Computed values

* Ga$_4$YbGe$_2$ (space group I4cm, No. 108): r²SCAN Yb 5d partial density of states at the Fermi level per eV per Yb atom 0.27, Yb 4f partial density of states at the Fermi level per eV per Yb atom 0.63, Ga 4s partial density of states at the Fermi level per eV per Ga atom 0.044, Ga 4p partial density of states at the Fermi level per eV per Ga atom 0.20, Ge 4s partial density of states at the Fermi level per eV per Ge atom 0.069, Ge 4p partial density of states at the Fermi level per eV per Ge atom 0.34